Simulation summary

ordered InTe0.5Se0.25S0.25 (P3m1, #156), -3% equibiaxial strain in (0001) by PBE+D3(BJ) => strain perpendicular to the (0001) plane 2.064 %
WTe2, sheet, +0.8% biaxial strain in its plane by PBEsol => E_vac − EF 4.49 eV
AlTiIn2SbAs3 (Cm, #8) by MACE-MPA-0 (machine-learned potential) (remark: without LO-TO splitting) => highest Γ-point phonon frequency 302 1/cm
ordered W0.5Mo0.5SeTe (P3m1, #156) by PBE+D3(BJ) => average volume per atom 21.7 Å³/atom
Si5CGe4 (R3m, #160), +2% equibiaxial strain in (0001) by SevenNet-0 (machine-learned potential) => strain energy 4.346 meV atom⁻¹, direction-averaged in-plane stress σip (positive for tension) 1.811 GPa
Co4B3 (C2/c, #15) by r2SCAN => net spin moment 0.50 μB per atom
ScAl3N4 (Cm) by PBEsol => ρ_calc 3.329 g/cm^3, average nearest-neighbor distance 1.912 Å, lattice parameter along the a axis 11.54 Å, lattice constant b 3.209 Å, lattice constant c 5.605 Å, β (conventional cell) 119.0 °
ordered Hf0.5Zr0.5Sn0.5Si0.5Se4 (Pmmm, #47) by MACE-MPA-0 (machine-learned potential) => ΔHf -0.62 eV/atom
ScAl3O6 (P-3m1) by GW (G₀W₀@PBE) => computed Eg (direct) 6.488 eV
Ni2GeO4 (Fd-3m), +0.8% biaxial strain in the (001) plane by PBEsol => net spin moment 0.57 μB per atom
ordered NbAs0.25P0.75 (Pmm2, #25) by r2SCAN => lattice parameter along the a axis 3.357 Å, lattice constant b 3.374 Å, lattice constant c 11.54 Å, ρ_calc 6.856 g/cm^3, average nearest-neighbor distance 2.547 Å, d_min(Nb–first shell) 2.530 Å
NiPtSi2 (Pmn21, #31), under 3 GPa by PBEsol => average volume per atom 13.2 Å³/atom
NiPt3Ti4Si8 (Pm, #6), uniaxially strained by +2% along [001] by PET-OMat-S (machine-learned potential) => average volume per atom 15.4 Å³/atom
SnMg2Se6S, 2D form by r²SCAN+D3(BJ) (remark: doubtful: it includes the strain energy of another functional's geometry) => ΔHf -0.49 eV/atom
Se2MoO9 (Cmmm, #65), under 9 GPa by PET-MAD-S 1.6 (machine-learned potential) => average volume per atom 12.2 Å³/atom
K2FBr (Amm2), at 8 GPa by PBE+D3(BJ) => average volume per atom 22.1 Å³/atom
PbGe2SiTe5 (Cm, #8) by PBE => average distance from the Te site to its first coordination shell 2.708 Å
Fe7CuC2 (P4/mmm, #123) by PET-OMat-S (machine-learned potential) => B0 195 GPa
Ga2ScB3N6 (Cm, #8) by PET-MAD-S 1.6 (machine-learned potential) => lowest ω_opt(Γ) (< 0 if imaginary) -126.3 1/cm
RuTiPb2O6 (P4/mmm, #123) by SevenNet-0 (machine-learned potential) (remark: without LO-TO splitting) => highest Γ-point phonon frequency 667 1/cm
ZnMo3N (Pm-3m, #221) by r2SCAN => mean density of states in a window of roughly ±0.2 eV centred on EF 0.636 states/eV per atom
ordered Al0.25Ga0.75P0.25As0.75 (Pm, #6) by SevenNet-l3i5 (machine-learned potential) => ΔHf -0.41 eV/atom
VMoS2Se2 (P3m1), +1.5% biaxial strain in the (0001) plane by LDA => mean density of states in a window of roughly ±0.2 eV centred on EF 0.386 states/eV per atom, spin polarisation in the vicinity of the Fermi level -36.65 %, largest single-site spin moment (m_max) 0.645 Bohr magnetons
SnGe5 (Imm2), +0.8% biaxial strain in the (100) plane by PBEsol => distance from Ge to its farthest first-shell neighbor 2.656 Å, strain perpendicular to the (100) plane -0.439 %
TaMo2TiTe8 (Pmm2, #25) by PET-MAD-S 1.6 (machine-learned potential) (remark: doubtful: it includes the strain energy of another functional's geometry) => ΔHf -0.44 eV/atom
rock-salt TiN (Fm-3m, #225) by PBEsol => ρ_calc 5.529 g/cm^3, average nearest-neighbor distance 2.102 Å, lattice parameter along the a axis 4.205 Å, average of the 6 shortest interatomic distances from the Ti site 2.102 Å; vs measured: density = 5.39 g/cm³, a = 4.24 Å (fcc, bulk)
AlGaTlP3 (Imm2, #44) by MACE-MPA-0 (machine-learned potential) => ΔHf -0.27 eV/atom
In3GaNAs3 (Pmm2) by PBEsol => average volume per atom 23.1 Å³/atom
MoNbCSi (R3m, #160) by LDA (remark: doubtful: it includes the strain energy of another functional's geometry) => ΔHf -0.30 eV/atom
ordered RbO3I0.5Br0.5 (R3m, #160), +0.5% equibiaxial strain in (10-10) by r2SCAN => average volume per atom 18.6 Å³/atom
In8N5P3 (P3m1, #156), -3% equibiaxial strain in (0001) by PET-OMat-S+D3(BJ) (machine-learned potential) => strain energy 16.29 meV atom⁻¹, direction-averaged in-plane stress σip (positive for tension) -4.742 GPa
rock-salt ZnO (Fm-3m, #225), -1.6% equibiaxial strain in (001) by RPBE => average electron effective mass 0.21 mₑ; vs measured: unstrained ZnO (P63mc): electron mass = 0.28 m_e (density-of-states)